{"formula": "Ag₂BaGeTeSe₃", "sg": "P1", "xc": "r²SCAN + spin-orbit coupling", "bandgap (r2SCAN, SOC included) [eV]": 0.21}
{"formula": "K2ZrGe2O7", "sg": "C2/c", "xc": "r²SCAN + spin-orbit coupling", "bandgap (r2SCAN, SOC included) [eV]": 4.82}
{"formula": "Fr2PCl7", "sg": "Fm-3m", "xc": "r²SCAN + spin-orbit coupling", "bandgap (r2SCAN, SOC included) [eV]": 1.26}
{"formula": "In₃ScY₂Se₆", "sg": "C2/m", "xc": "r²SCAN + spin-orbit coupling", "bandgap (r2SCAN, SOC included) [eV]": 0.66}
{"formula": "Ca2AlNbO6", "sg": "C2/m", "xc": "r²SCAN + spin-orbit coupling", "bandgap (r2SCAN, SOC included) [eV]": 3.75}
{"formula": "C₁₀H₁₂BrNO₂", "sg": "P2₁", "xc": "r²SCAN + spin-orbit coupling", "bandgap (r2SCAN, SOC included) [eV]": 3.87}
{"formula": "MgCa₃Br₆Cl₂", "sg": "C2/m", "xc": "r²SCAN + spin-orbit coupling", "bandgap (r2SCAN, SOC included) [eV]": 4.73}
{"formula": "GeNb₂Te₄", "sg": "P2₁/c", "xc": "r²SCAN + spin-orbit coupling", "bandgap (r2SCAN, SOC included) [eV]": 0.09}
{"formula": "ZrYF₇", "sg": "P2₁", "xc": "r²SCAN + spin-orbit coupling", "bandgap (r2SCAN, SOC included) [eV]": 6.87}
{"formula": "MgBi₂O₅", "sg": "P2₁/c", "xc": "r²SCAN + spin-orbit coupling", "bandgap (r2SCAN, SOC included) [eV]": 1.31}
{"formula": "AlGaBaSe₄", "sg": "P4/nbm", "xc": "r²SCAN + spin-orbit coupling", "bandgap (r2SCAN, SOC included) [eV]": 2.24}
{"formula": "KLiMoO₄·H₂O", "sg": "Pbca", "xc": "r²SCAN + spin-orbit coupling", "bandgap (r2SCAN, SOC included) [eV]": 4.96}